First-principles data

Formula, Symmetry, Case, Theory, Remark, Result
NiAlCu2, I-4m2, -, DFT (r2SCAN), -, "resistivity times mean free path, ρλ (in the basal plane) 8.196 10⁻¹⁶ Ω m²; resistivity times mean free path, ρλ (along c) 6.251 10⁻¹⁶ Ω m²"
YPd6Al, P4/mmm, -, DFT (r2SCAN), -, density of states within about 0.2 eV of the Fermi level 0.642 states/eV per atom
Ti3MoRu2, P4/mmm, -, hybrid DFT (HSE06), -, lowest optical phonon at the zone centre (negative if imaginary) 107.2 cm⁻¹
LaRu2SiAs, I4mm, P = 4 GPa, DFT (r2SCAN), -, change in volume -2.937 %
Pb3SnS4, Amm2, (001) plane strained biaxially by -0.8%, DFT (r2SCAN), -, theoretical smallest direct gap 1.117 eV
Y2BiO2, I4/mmm, (100) plane strained biaxially by +2.4%, SevenNet-l3i5 (machine-learned potential), -, "energy relative to the unstrained cell 6.692 meV/atom; mean in-plane stress, positive in tension 2.163 GPa"
Zr4PdPt3Ge4, P-43m, -, DFT (r2SCAN), -, lowest optical phonon at the zone centre (negative if imaginary) 101.0 cm⁻¹
MgCd2HgS4, I-42m, -0.5% biaxial strain in the (001) plane, DFT (PBEsol), doubtful, static permittivity 11